Simulation summary

According to LAK with a full core hole on r²SCAN geometries, the mean spectrum of 8 random O atoms in InGaZnO4 (amorphous, low density, 5.24 g/cm³) (defect-free, quenched sample 3, 1 eV broadening, energy scale calibrated to ZnO's measured peak) (remark: not checked against measurements; a learned potential made the glass) has a peak cross-section of the O K-edge absorption (1st of 2 peaks) of 0.88 Mb and a peak cross-section of the O K-edge absorption (2nd of 2 peaks) of 0.87 Mb.